Calculations on Zn on Ga's site next to interstitial Be in wurtzite GaN (P63mc) (charge +1, Cs symmetry) with HSE06 at r2SCAN's lattice yield a mean separation of the defect's beryllium atom from 2 neighbouring nitrogen atoms of 1.656 angstrom.